Simulation summary

| Crystal | Space group | Case | Method | Remark | Result |
|---|---|---|---|---|---|
| bixbyite In2O3 | Ia-3 | Cu on In's site, in its lowest form at each charge | HSE06 hybrid DFT | the spin is unsure; the supercell may bias an open shell's anisotropy; not checked against measurements | hydrostatic strain-induced shift in formation energy for charge state q = +1 at ΔV/V = -1.5%, with EF at the valence band maximum -108 meV; hydrostatic strain-induced shift in formation energy for charge state q = +1 at ΔV/V = +1.5%, with EF at the valence band maximum 98 meV; strain-induced change in formation energy of the defect in charge state +1 with the Fermi level at the valence band maximum, most favourable orientation, (001) biaxial strain of -2% -217 meV; strain-induced change in formation energy of the defect in charge state +1 with the Fermi level at the valence band maximum, most favourable orientation, (001) biaxial strain of +2% 95 meV; ΔE_form (-1% strain, uniaxial stress ∥ [110], q = +1, EF at VBM, most stable orientation) -33 meV; ΔE_form (+1% strain, uniaxial stress ∥ [110], q = +1, EF at VBM, most stable orientation) 10 meV |
| the reaction Si2H6* → 2 SiH3* on Si-terminated tetragonal MoSi2(112) precovered with 12.1 O per nm² | - | 1.24 nm² cell | optB88-vdW//rev-vdW-DF2 | the same calculation in rev-vdW-DF2 missed its lab check on clean surfaces' barriers; the surface itself rearranges; the layer has a lower arrangement that the search missed; the layer rearranges into a lower form than its reference; may include a further rebuilding of the surface; only an estimate, as no saddle converged | transition-state energy relative to the adsorbed reactant 2.21 eV; reverse barrier height, Eb,rev, from products at infinite separation on the surface 1.67 eV |
| bare Si(100), with buckled dimers (p(2×2)) | - | surface Si atom (bonded to 3 Si, and to Cl of the adsorbate; 0.3 Å below the adsorbate-free surface's top heavy atom; one of 2 alike) beside reacted HfCl4 (split into Cl2Hf (on Si) and 2 × Cl (on Si)), coverage 0.85 per nm² | r²SCAN+rVV10 | other products may be lower | shortest Si-Si bond distance 2.35 Å; longest Si–Si bond length 2.42 Å; bond length between surface Si and adsorbate Cl 2.07 Å |
| amorphous Si3N4 with 4.3 NH2 and 4.3 NH per nm² | - | reaction [C4H10O3Si]H* + MoO2Cl2 → [C4H10O3Si]MoO2Cl* + HCl at a full inhibitor layer of butyltrihydroxysilane (bound by Si(nBu)(OH)3 + NH2* → SiC4H11O3* + NH3; 3.4 per nm²), 1.16 nm² cell, gas at 10 Pa | transition-state theory on optB88-vdW//r²SCAN+rVV10 | not checked against measurements; an unconfirmed saddle; its edge-sharing tetrahedra may be unusually reactive; one patch of a glass that a learned potential made; the slab has a lower form; with estimated vibrations | Ea(from adsorbed state, 400 °C) in the Arrhenius rate law 0.60 eV; log10(k/s⁻¹) from the adsorbed state at 400 °C 8.7; log10 of the reaction probability per surface collision at 400 °C -4.9 |
| Mg in the Σ5 (001) twist grain boundary of BCC Mo | - | one impurity atom per 0.99 nm² | DFT (PBEsol) | only its sign in r2SCAN was checked against measurements | Δ(2γ_int) per solute atom in the Rice-Wang model, solute at its most stable site on either fracture surface (negative = embrittling) -1.98 eV |
| gaseous Al(O2CH)⁻ | - | doublet, rearranged, anion of: (formato)aluminium | ωB97X-D3(BJ) | the ion is at best metastable | Hirshfeld partial charge on aluminum -0.42 e; integrated spin density on the Al atom (Hirshfeld partitioning) 0.89 |
| SiO2 (amorphous, Si:OH = 6:1, model formula Si36O75H6) | - | one N2 molecule, single-cell bottleneck, center-to-nearest-atom distance 0.96 Å in the pristine glass, closest approach 2.12 Å between N and H | rev-vdW-DF2 on r²SCAN+rVV10 geometries | not checked against measurements; the glass is a bond-switching model; the barrier is only a lower bound for its path | permeation energy barrier ΔE_perm (top of the easiest pathway through the glass, with the free gas as zero) 0.79 eV; diffusion activation energy ED (maximum along the most favourable pathway through the glass, measured from the most stable site) 0.99 eV |
| niobium | - | N_i center, lowest-energy structure on the migration pathway | r2SCAN meta-GGA | the same calculation in PBEsol missed its lab check | lowest principal elastic dipole moment (positive sign: defect expands the lattice) 6.2 eV; intermediate principal elastic dipole component (sign convention: positive = expansive) 6.2 eV; maximum eigenvalue of the elastic dipole tensor Pij (positive = expansive) 13.3 eV |
| TiN(001)/a-Al2O3/TiN(001) stack with 5.2 extra O atoms per nm² | - | mean line of the regular N atoms inside the electrode in a stack | PBEsol ΔSCF on r²SCAN geometries | one small model of the interface; the stack has a lower, rebuilt form | N 1s binding energy relative to the Fermi level, calibrated to one measured line 397.50 eV |
| amorphous In-Ga-Zn oxide (In:Ga:Zn = 10:1:1) | - | In atom (neighbours O at 2.04, 2.05 and 2.09 Å; nearest metal Ga at 3.31 Å; 1.66 Å from the defect) with the most spin in its sphere at an O vacancy (charge +1; the missing O was bonded to 3 In; nearest metals In at 1.7 Å, In at 2.2 Å, In at 2.3 Å, In at 3.2 Å and In at 3.6 Å) | HSE06 on r²SCAN geometries | a learned potential made the glass; this form is never the stable one in HSE06 | l = 0 component of the spin population in the atom's PAW augmentation sphere 0.129 electrons; on-site p spin magnetisation within the PAW radius 0.096 electrons; net spin of d character in the atom's projector augmented-wave sphere 0.005 electrons |
| the (0001) twin boundary in WC-type WC | - | - | RPBE | not checked against measurements | grain-boundary energy, γGB 0.704 J/m² |
| Si-terminated fluorite NiSi2(111) / about 10 Å of melt-quenched TiN / Si-terminated fluorite NiSi2(111) junction | - | lowest-energy of 3 small cells, bottom to top, close-packed rows parallel, twin-related leads | r2SCAN meta-GGA | a learned potential made the glass | Bader charge of interlayer Ti, averaged over atoms 1.74 e; Bader charge of interlayer N, averaged over atoms -1.73 e |
| fluorinated wurtzite ZnO(0001), with 5.6 bridging F per nm² | - | surface O atom (bonded to 4 Zn; 1.7 Å below the surface's top heavy atom; one of 6 alike) | r²SCAN ΔSCF on r²SCAN+rVV10 geometries | its lab check passed, but had no case like this; the slab has an unscreened polarization field; the slab's own field lowers the top's lines by roughly 0.2 eV against the substrate's | O 1s core-level shift with respect to the substrate line 0.03 eV; initial-state term of ΔEB(O 1s) relative to the substrate line 0.04 eV |
| Gd-doped polar orthorhombic ZrO2 (Pca2₁) with Gd on 6.25% of cation sites and charge-compensating vacancies on 1.56% of O sites | - | (001) film, εxx = εyy = 0%, single SQS cell (Zr30Gd2O63) | r²SCAN+rVV10 | not checked against measurements | cell parameter a 5.277 Å; unit-cell edge b 5.088 Å; lattice constant c 5.126 Å |
| the C40 TaSi2(0001) / 4 atomic planes of hcp Ru(0001) / C40 TaSi2(0001) junction | - | listed from the bottom up, matched at 1:3:1 surface cells, strained by up to 1.3%, close-packed rows parallel | PBEsol + Landauer transport | the same calculation in r2SCAN missed its lab check on sharp joins of pure metals; an idealized interface; a lower structure may exist | AR 4.54 fΩ m²; electron reflection coefficient R (mean) 60.9 %; conductance per area from the Landauer formula 0.1342 ×10¹⁵ S/m² |
| gas-phase GaF3 + CH3 → GaF2 + CH3F abstraction transition state | - | doublet reaction channel | ωB97X-D3(BJ) | - | bond-breaking Ga···F distance 1.87 Å; Mayer bond order (MBO) of the Ga–F bond being broken 0.63; bond-forming C···F distance 1.84 Å; Mayer bond order of the developing carbon–fluorine bond 0.28 |